GeNb2V3 (space group P63/mmc) was studied in r2SCAN meta-GGA, where its Bader volume averaged over Nb sites equals 16.6 Å³, its Bader volume averaged over V sites equals 12.8 Å³ and its Bader volume averaged over Ge sites equals 18.2 Å³.
Within r2SCAN meta-GGA, Si6SrY2 (space group P6/mmm) is found to have an electronic density of states at the Fermi level N(EF) of 0.51 per eV per atom.